PBEsol predicts that Ti2CSi MAX phase (remark: without LO-TO splitting) has a highest Γ-point phonon frequency of 649 1/cm.

PET-OMat-S (machine-learned potential) gives GaBiTe2 (R-3m) (remark: without LO-TO splitting) a highest Γ-point phonon frequency of 112 1/cm.